Simulation summary

[LDA on r2SCAN+rVV10 geometries] PbZr0.5Ti0.5O3(001) thin-film capacitor (polar tetragonal P4mm phase) with Co-terminated CoAl(001) electrodes at zero bias (short circuit), 16 cation planes thick, ending in (Zr,Ti)O2 below and PbO above, ordered alloy, CsCl-type CoAl strained to fit the film, abrupt single-domain model, at the top electrode (remark: the same calculation in r2SCAN+rVV10 missed its lab check; sensitive to spin; a band edge may be pinned at the Fermi level; a band edge is near the Fermi level in r2SCAN+rVV10, so carriers may spill into the film; includes any change in the interface's bonding): change in the electron barrier on polarization switching (pointing away from the electrode minus toward it) = 0.99 eV
[HSE] HfZrO4 (HZO) in Pc, C–H complex (C_O–H_i), O site, CN = 2 Hf + 1 Zr, ⟨d⟩ = 2.11 Å, M = 1 μB (q = 0) and 0 μB (q = -1), metastable geometry for q = -1 (remark: one charge is never the lowest (negative U); the host also self-traps holes; such energies were too low in their lab check): vertical emission energy if radiative (hole capture at charge -1) = 1.67 eV, vertical photoionization energy (hole release from charge 0) = 3.92 eV
[RPBE//rev-vdW-DF2] surface reaction RhCl(CO)2_ads → Rh(CO)2_ads + Cl_ads on Rh(111) with 5.0 × 10¹⁴ cm⁻² of preadsorbed C2H5, surface cell area 1.01 nm²: energy of the transition state relative to the gas-phase reactant = 0.16 eV, energy of the transition state less that on the clean surface, both relative to the gas = 1.89 eV
[harmonic transition-state theory on RPBE//rev-vdW-DF2] the reaction CH3CH2I* → C2H5* + I* on Ru(0001) precovered with 4.9 C2H5 per nm², 1.02 nm² cell (remark: the layer has a lower arrangement that the search missed; the program warned about an electronic state; the search may have missed a lower arrangement of the layer; the reactant is unbound in this method, so this means little): log10 of the forward rate constant in s⁻¹ (200 °C) = 5.8, log10 of the forward rate constant in s⁻¹ (300 °C) = 7.0, log10 of the forward rate constant in s⁻¹ (400 °C) = 7.9